Calculated properties

compound; theory; remark; electron barrier from the bottom layer into the top layer [eV]
monolayer BiTeBr stacked on monolayer WSi2N4; r²SCAN+rVV10 with HSE06 band edges; unreliable, as it has next to no gap; -2.750
monolayer BiITe stacked on monolayer WSeS; r²SCAN+rVV10 with HSE06 band edges; -; -0.762
monolayer Bi2Se3 stacked on monolayer SnSe2; r²SCAN+rVV10 with HSE06 band edges; -; -0.451
monolayer CdI2 stacked on monolayer BiBrTe; r²SCAN+rVV10 with HSE06 band edges; -; 1.057
monolayer TeO2 stacked on monolayer Bi2Se3; r²SCAN+rVV10 with HSE06 band edges; -; 2.523